Calculated properties

We ran ωB97X-D3(BJ) on gaseous Ru(PF3)2 (name: bis(trifluorophosphine)ruthenium) (remark: a ground state's spin is unsure) and found that its center-to-ligand Ru-P separation is 2.156 Å and its P-Ru-P bond angle is 96 degrees.

We ran ωB97X-D3(BJ) on gaseous Ru(PF3)2⁻ (doublet, anion of: bis(trifluorophosphine)ruthenium) and found that its center-to-ligand Ru-P separation is 2.099 Å and its P-Ru-P bond angle is 113 degrees.